LaYLu2O6 in Pmn21 by HSEsol (remark: doubtful: it includes the strain energy of another functional's geometry) -> excess enthalpy over a mechanical mixture of Pnma LaLuO3 and Pnma YLuO3 3.809 meV per atom